DFT results

LAK gives Y₃Pd₂ in R3̄, rhombohedral (structure optimized with r2SCAN) (remark: a lower, magnetic state may exist) a ballistic conductance per area (across the (0001) plane) of 0.303 ×10¹⁵ S/m², a ballistic conductance per area (across the (10-10) plane) of 0.250 ×10¹⁵ S/m², a ballistic conductance per area (across the (11-20) plane) of 0.250 ×10¹⁵ S/m² and a ballistic conductance per area (across the (10-11) plane) of 0.259 ×10¹⁵ S/m². HSE06 gives 1T-rhodium ditelluride (structure optimized with r2SCAN) (remark: without dispersion, so weakly bound layers or chains may lie too far apart) a ballistic conductance per area (across the (0001) plane) of 0.399 ×10¹⁵ S/m², a ballistic conductance per area (across the (10-10) plane) of 0.572 ×10¹⁵ S/m², a ballistic conductance per area (across the (11-20) plane) of 0.573 ×10¹⁵ S/m² and a ballistic conductance per area (across the (10-11) plane) of 0.523 ×10¹⁵ S/m². r²SCAN gives LaCoAl₄ in Pmma, orthorhombic (r2SCAN-relaxed structure, b < c < a) a ballistic conductance per area (across the (111) plane) of 0.117 ×10¹⁵ S/m². HSE06 predicts that YRu₃B₂ in P6/mmm, hexagonal (structure optimized with r2SCAN) has a ballistic conductance per area (across the (0001) plane) of 0.871 ×10¹⁵ S/m², a ballistic conductance per area (across the (10-10) plane) of 0.615 ×10¹⁵ S/m², a ballistic conductance per area (across the (11-20) plane) of 0.625 ×10¹⁵ S/m² and a ballistic conductance per area (across the (10-11) plane) of 0.799 ×10¹⁵ S/m².